* MgMn2Rh3 [P4/mmm]: r2SCAN meta-GGA G 78.5 GPa, modulus of elasticity in tension 202 GPa, negative ratio of transverse to axial strain 0.29, crystal density 8.67 g cm⁻³, bulk modulus (K) 156 GPa, A^U 0.29
* C₁₂H₂₆Br₂N₂O₂ [P-1]: r2SCAN+rVV10 G 6.7 GPa, modulus of elasticity in tension 17.2 GPa, negative ratio of transverse to axial strain 0.28, crystal density 1.71 g cm⁻³, bulk modulus (K) 11.0 GPa, A^U 2.1